Compound, Space group, Case, Functional, Remark, Result
oxygen vacancy near the a-SiO2/a-InGaZnO4 interface (model 2), -, "1.8 Å into the amorphous SiO2 from interface 1, total charge 0, reaction: Si-Si + a free H atom → Si• + H-Si, or a bridge of H", HSE06, one path at one site in one model; may include a change elsewhere in the stack; not checked against measurements, "forward activation energy 0.06 eV; activation energy for the reverse reaction, Ea,r 2.52 eV; reaction energy (negative = exothermic) -2.46 eV"
CH2N(CH2)NH2* → CH2NCH2* + NH2* on Ir(111), -, -, rev-vdW-DF2, this method missed its lab check, activation barrier relative to the adsorbed reactant 1.18 eV
hexagonal InN, -, "Ta substitutional on In, with the pure elements as reservoirs", HSE06, an unsure finite-size correction; a hybrid suits this metal reservoir poorly; not checked against measurements, ΔHf (EF = E_VBM + Eg/2) -5.05 eV; stable charge state q at midgap EF 2 e; ΔEf(q = +2) with the Fermi energy at the VBM -5.73 eV
4H-SiC, P63mc, "P on C's site next to a vacancy of C, in its lowest form at each charge", DD-r2SCAN, not checked against measurements, "trace of the relaxation volume tensor for q = +2, EF at the VBM 10.1 Å^3; V_rel (q = +2, EF = CBM) 11.1 Å^3; rate of change of the formation energy with equibiaxial tensile strain in (001), charge +2, Fermi level at the top of the valence band -287 meV/%; lowest slope of formation energy vs. tensile strain among defect orientations, uniaxial stress along [100], charge +2, Fermi level at the valence band maximum -179 meV/%; maximum strain derivative of the defect formation energy over orientations, uniaxial tension along [100], charge state +2, Fermi level at the VBM -16 meV/%"
"(1,5-cyclooctadiene)(ethylcyclopentadienyl)iridium adsorbed on hydroxylated α-Al2O3(0001), with 15.3 bridging OH per nm²", -, "coverage 0.73 per nm², intact", r2SCAN+rVV10, not checked against measurements, adsorption energy E_ads (negative = exothermic) -0.98 eV
monoclinic HfO2, -, "H-Ba pair (H_i–Ba_Hf), charge -3, C1 symmetry", PBEsol at r2SCAN's lattice, may depend on the cell's size and k-points, minimum H-Hf bond distance at the defect site 2.039 Å
bimolecular gas-phase exchange SiCl4 + Al(C2H5)3 → SiCl3CH2CH3 + Al(C2H5)2Cl, -, -, ωB97M-V//ωB97X-D3(BJ), -, Eckart κ(T) for the highest transition state at T = 100 °C 1; Eckart κ(T) for the highest transition state at T = 200 °C 1; Eckart κ(T) for the highest transition state at T = 300 °C 1; Eckart κ(T) for the highest transition state at T = 400 °C 1
"Si-substituted Pca2₁ ZrO2, 6.25% of cation sites", -, "(111) film at -1% biaxial strain, one quasi-random Zr30Si2O64 cell, uniform polarization reversal with oxygen crossing the cation planes, through Pbcm", r2SCAN, not checked against measurements, "ferroelectric switching barrier 162.2 meV per formula unit; total energy change on polarization reversal with the dopant configuration frozen -0.9 meV per formula unit; ferroelectric polarization Ps along c, half of the total reversal 2P_s 81.2 μC/cm²"